Computed values

Within HISS, F at an interstitial site in GaN (gallium nitride) (net spin 0 μB at charge +1 and 1 μB at charge 0) (remark: a lower electronic state was found; one charge is never the lowest (negative U); one vibration describes it poorly; such barriers missed their lab check, and real ones can be far lower) is found to have a classical electron-capture energy barrier from the crossing of the configuration-coordinate curves, initial charge +1 of 0.29 eV and a classical barrier for hole capture at charge state 0 (configuration-coordinate diagram) of 0.42 eV.

Within DD-r²SCAN, a Be-for-Si substitution in alpha-quartz silica [P3221] (net spin 1 μB at charge -1 and 0 μB at charge -2) (remark: the carrier changes its orbital on the way; such barriers missed their lab check, and real ones can be far lower) is found to have a classical electron-capture energy barrier from the crossing of the configuration-coordinate curves, initial charge -1 of 1.81 eV, an electron capture barrier from Marcus theory (initial charge state -1) of 1.92 eV and a nonradiative hole capture barrier in the Marcus approximation, charge state -2 before capture of 1.80 eV.

Within HISS, a pair made of a Sc-for-Hf substitution and H at an interstitial site in monoclinic hafnium oxide (net spin 1 μB at charge -1 and 0 μB at charge -2) (remark: one charge is never the lowest (negative U); the pair isn't bound at some charges; one vibration describes it poorly; the carrier changes its orbital on the way; from an extrapolated curve; such barriers missed their lab check, and real ones can be far lower) is found to have a classical electron-capture energy barrier from the crossing of the configuration-coordinate curves, initial charge -1 of 0.24 eV.

Within DD-r²SCAN, a Hf-for-Si substitution in beta-silicon nitride [P63/m] (net spin 0 μB at charge 0 and 1 μB at charge -1) (remark: such barriers missed their lab check, and real ones can be far lower) is found to have a classical electron-capture energy barrier from the crossing of the configuration-coordinate curves, initial charge 0 of 0.26 eV and an electron capture barrier from Marcus theory (initial charge state 0) of 0.09 eV.

Within DD-r²SCAN, a W-for-Ga substitution in monoclinic gallium oxide (on the Ga site with 6 O neighbours at a mean 2.00 Å, net spin 0 μB at charge +3 and 1 μB at charge +2) (remark: the host also self-traps holes; such barriers missed their lab check, and real ones can be far lower) is found to have a classical barrier for hole capture at charge state +2 (configuration-coordinate diagram) of 0.41 eV and a nonradiative hole capture barrier in the Marcus approximation, charge state +2 before capture of 0.34 eV.

A pair made of a W-for-In substitution and H at an interstitial site in monoclinic InGaZnO4 (IGZO) [P2/m] (with its cations ordered, on the In site with 6 O neighbours at a mean 2.19 Å, net spin 1 μB at charge +3 and 2 μB at charge +2) was studied in r2SCAN (remark: the pair isn't bound at some charges; such barriers missed their lab check, and real ones can be far lower), where its classical barrier for hole capture at charge state +2 (configuration-coordinate diagram) equals 0.18 eV.

Within HISS, a Rh-for-Zr substitution in monoclinic zirconia (net spin 1 μB at charge 0 and 0 μB at charge -1) (remark: the host also self-traps holes; from an extrapolated curve; such barriers missed their lab check, and real ones can be far lower) is found to have a classical barrier for hole capture at charge state -1 (configuration-coordinate diagram) of 0.57 eV.

Within HSE06, Fe at an interstitial site in Si (silicon) (net spin 3 μB at charge +1 and 2 μB at charge 0) (remark: this level is far from its measurements; from an extrapolated curve; such barriers missed their lab check, and real ones can be far lower) is found to have a classical barrier for hole capture at charge state 0 (configuration-coordinate diagram) of 1.11 eV.